Task: estimate the BEEF-vdW result for LiAgScAlSe4 (space group I-4).
Answer: average volume per atom 26 A^3/atom